Calculated properties

crystal & functional & remark & result \\
\hline
Ni3P(100)/ZrSi(010), lattice match 2 & r2SCAN+rVV10 & - & W_sep 3.54 J/m2; shortest film–substrate distance 2.23 angstrom; work function of Ni3P minus that of ZrSi 0.242 eV \\
TaSb2(001)/ZnO(11-20) & r2SCAN+rVV10 & this method failed a lab check: work of separation & W_sep 2.05 J/m2 \\